{"compound": "AlB2-type YB2", "method": "HSE06 hybrid DFT", "average DOS within approximately ±0.4 eV of the Fermi level [states/eV per atom]": 0.234}
{"compound": "Nb4AsP3", "space_group": "Cm", "system": "Sb substituting for As (site 1 of 2), 1 in 4", "method": "HSE06 hybrid DFT", "remark": "doubtful: the average over energy may be far from the value at the Fermi level itself, and can even change the other way", "average DOS within approximately ±0.4 eV of the Fermi level [states/eV per atom]": 0.163}
{"compound": "MgAu6Ge", "space_group": "P4/mmm", "system": "As substituting for Ge, 1 in 4", "method": "r2SCAN meta-GGA", "average bond length at the dopant site (12 nearest neighbors) [Å]": 2.953, "change in average atomic volume [%]": 0.032}
{"compound": "GaAl3As4", "space_group": "R3m", "system": "neutral As vacancy (site 6 of 8), 48-atom cell", "method": "DFT (PBEsol)", "remark": "doubtful: the moment doesn't fit the electron count, so bands are partly filled on this k-mesh", "total spin moment per cell [Bohr magnetons]": 0.756, "largest atomic spin magnetic moment [Bohr magnetons]": 0.092}
{"compound": "BaSrPbS4", "space_group": "P21/m", "method": "HSE06 hybrid DFT", "strong-absorption edge at α = 10 × 10⁴ cm⁻¹ [eV]": 2.888, "589 nm reflectivity [%]": 19.16, "optical constant n at 589 nm": 2.557, "imaginary part of the refractive index at 589 nm": 0.003, "optical constant n at 193 nm": 2.259, "imaginary part of the refractive index at 193 nm": 1.460}
{"compound": "Ag2HgGeS3Te", "space_group": "Cm", "system": "substitutional P impurity at the Te site (P_{Te}), 1 in 4", "method": "DFT (PBEsol)", "remark": "doubtful", "total spin moment per cell [Bohr magnetons]": 0.142, "largest atomic spin magnetic moment [Bohr magnetons]": 0.024}
{"compound": "Cd3S2Se", "space_group": "R3", "system": "substitutional Sb impurity at the Se site (Sb_{Se}) (site 2 of 2), 1 in 4", "method": "DFT (PBEsol)", "remark": "doubtful: the moment doesn't fit the electron count, so bands are partly filled on this k-mesh", "total spin moment per cell [Bohr magnetons]": 0.750, "largest atomic spin magnetic moment [Bohr magnetons]": 0.164}
{"compound": "IrRhPt4Al8", "space_group": "P2/m", "method": "r2SCAN+SOC", "enthalpy of formation [eV/atom]": -1.08}
{"compound": "Ni8P", "space_group": "I4/mmm", "system": "(100) facet, 10.9 Å film", "method": "DFT (PBEsol)", "surface energy [J/m2]": 2.64}
{"compound": "Pb2CdO2I2", "space_group": "C2/m", "system": "freestanding sheet, 2 layers", "method": "r2SCAN meta-GGA", "mh* (harmonic average over directions) [m₀]": 1.103}
{"compound": "FeCo5Ge3", "space_group": "P63/mcm", "system": "neutral Ge antisite on the Co site (Ge_{Co}) (14-fold site), 36-atom cell", "method": "DFT (PBEsol)", "remark": "doubtful", "total spin moment per cell [Bohr magnetons]": 13.95}
{"compound": "Hf4GaGeC2", "space_group": "P-6m2", "system": "(11-20) facet, 8.2 Å film", "method": "HISS", "average DOS within approximately ±0.2 eV of the Fermi level [states/eV per atom]": 0.474}
{"compound": "Sr2Pd3AsP2", "space_group": "Immm", "system": "neutral Sr antisite on the Pd site (Sr_{Pd}) (site 1 of 4), 32-atom cell", "method": "r2SCAN meta-GGA", "average DOS within approximately ±0.4 eV of the Fermi level [states/eV per atom]": 0.313}
{"compound": "Pd4Cu3As", "space_group": "I4/mmm", "system": "neutral Pd antisite on the Cu site (Pd_{Cu}) (next to 1 As, 5 Cu and 8 Pd), 32-atom cell, from the pure elements", "method": "r2SCAN meta-GGA", "energy of formation [eV]": 0.10}
{"compound": "Ga3Al2As3Sb2", "space_group": "Cm", "method": "MGGAC", "electron band mass [m₀]": 0.28}
{"compound": "Hf4CN3", "space_group": "P-3m1", "system": "(10-10) surface, 5.5 Å film", "method": "DFT (PBEsol)", "average DOS within approximately ±0.2 eV of the Fermi level [states/eV per atom]": 0.638}
{"compound": "NbPtSi", "space_group": "Pnma", "system": "(010) surface, 5.7 Å film", "method": "PBEsol+DMFT", "maximum dynamically screened moment of a d shell in the paramagnetic state [Bohr magnetons]": 0.250, "maximum short-time (τ = 0) d-shell moment [Bohr magnetons]": 1.781, "mass enhancement factor": 1.126}
{"compound": "Co2Pd2Ni5", "space_group": "C2/m", "system": "(100) facet, 5.1 Å film", "method": "r2SCAN meta-GGA", "net spin moment [μB/atom]": 1.00}
{"compound": "UCuSb2", "space_group": "P4/nmm", "system": "(100) facet, 8.6 Å film", "method": "r2SCAN meta-GGA", "average DOS within approximately ±0.2 eV of the Fermi level [states/eV per atom]": 0.647, "electron spin polarization in an energy window around EF [%]": 45.70, "largest atomic spin magnetic moment [Bohr magnetons]": 2.602}
{"compound": "GaGe2Sb", "space_group": "I-42d", "method": "PET-OMat-S (machine-learned potential)", "Voigt–Reuss–Hill shear modulus [GPa]": 27.87, "isotropic Young's modulus in the Voigt–Reuss–Hill (VRH) scheme [GPa]": 69.38, "C11 [GPa]": 70.59, "C12 [GPa]": 32.25, "C13 [GPa]": 32.47, "C33 [GPa]": 71.87}
{"compound": "Cs2CdGeO4", "space_group": "I-4", "method": "DFT (PBEsol)", "electron band mass [m₀]": 0.36}
{"compound": "V6Zn2N", "space_group": "P4/mmm", "method": "PBEsol+DMFT", "maximum dynamically screened moment of a d shell in the paramagnetic state [Bohr magnetons]": 0.413, "maximum short-time (τ = 0) d-shell moment [Bohr magnetons]": 1.957, "mass enhancement factor": 1.449}
{"compound": "K2H2MnOF5", "space_group": "P21/m", "system": "neutral Mn interstitial (Mn_{i}), 44-atom cell, from the pure elements", "method": "DFT (PBEsol)", "remark": "not the ground state; doubtful", "energy of formation [eV]": 1.08}
{"compound": "Ni2H", "space_group": "P-3m1", "system": "neutral H monovacancy (V_{H}), 27-atom cell, Ni-rich", "method": "SevenNet-0 (machine-learned potential)", "energy of formation [eV]": 0.19}
{"compound": "RuPtNi2Al2", "space_group": "P4mm", "method": "v2-sregTM", "average DOS within approximately ±0.4 eV of the Fermi level [states/eV per atom]": 0.861}
{"compound": "TaRu3Ni3Al5", "space_group": "P4mm", "system": "substitutional Fe impurity at the Ru site (Fe_{Ru}) (next to 8 Al, 1 Ni and 5 Ru), 1 in 12", "method": "r2SCAN meta-GGA", "average DOS within approximately ±0.4 eV of the Fermi level [states/eV per atom]": 0.511}
{"compound": "Heusler Co2MnGa", "system": "substitutional Pb impurity at the Ga site (Pb_{Ga}), 1 in 8", "method": "DFT-LDA", "remark": "doubtful", "total spin moment per cell [Bohr magnetons]": 33.42}
{"compound": "CoPt2O6", "space_group": "P-31m", "system": "(11-20) surface, 10.2 Å film", "method": "DFT (PBEsol)", "average DOS within approximately ±0.2 eV of the Fermi level [states/eV per atom]": 0.604, "electron spin polarization in an energy window around EF [%]": -29.42, "largest atomic spin magnetic moment [Bohr magnetons]": 2.298}
{"compound": "Nb2WMo2S10", "space_group": "Cm", "method": "r2SCAN+D3(BJ)-ATM", "average DOS within approximately ±0.4 eV of the Fermi level [states/eV per atom]": 0.348}
{"compound": "ordered ScAs0.5Sb0.5", "space_group": "R-3m", "system": "(11-20) facet, 3.9 Å film", "method": "DFT (PBEsol)", "conduction band minimum below the vacuum level [eV]": 4.13}
{"compound": "Cs2Pt3Te4", "space_group": "Fmmm", "method": "DFT (PBEsol)", "mh* (harmonic average over directions) [m₀]": 0.494, "Voigt–Reuss–Hill shear modulus [GPa]": 7.08, "isotropic Young's modulus in the Voigt–Reuss–Hill (VRH) scheme [GPa]": 18.82, "Poisson's ratio (Voigt–Reuss–Hill average)": 0.330, "isotropic aggregate VP [km/s]": 1.911}
{"compound": "Hf5In", "space_group": "P4/mmm", "system": "(110) facet, 4.4 Å film", "method": "DFT (PBEsol)", "surface energy [J/m2]": 1.58}